Q: What does MS-B86bl give for the Ta-Nb-Cr compound TaNb3Cr3 (space group P6mm, No. 183) (remark: doubtful: it includes the strain energy of another functional's geometry)?
A: The mixing energy relative to Ta4Cr3 and Nb4Cr3 in the P6/mmm structure is -0.698 meV per atom.